CHCCHCHO* → CHCHCCH* + O* on Rh(100) by r2SCAN+rVV10//rev-vdW-DF2 (remark: the same calculation in rev-vdW-DF2 missed its lab check) → transition-state energy relative to the adsorbed reactant 1.18 eV
reaction Ir(EtCp)(cod)* → Ir(EtCp)* + cod* on Ir(211) precovered with 7.7 NH per nm², 1.82 nm² cell, cod: 1,5-cyclooctadiene by r2SCAN+rVV10//rev-vdW-DF2 (remark: the same calculation in rev-vdW-DF2 missed its lab check on clean surfaces' barriers; an adsorbed state may be short-lived; the path may rise further; only an estimate, as no saddle converged) → transition-state energy relative to the adsorbed reactant 2.48 eV
splitting of surface-bound HI into hydrogen and iodine adatoms on the (110) face of molybdenum already carrying 2.9 (CH3)3CN per square nanometer, 1.75 nm² cell by RPBE//rev-vdW-DF2 (remark: the saddle is mainly another motion than the bond's breaking; the reactant is unbound in this method, so this means little) → transition-state energy relative to the adsorbed reactant 0.07 eV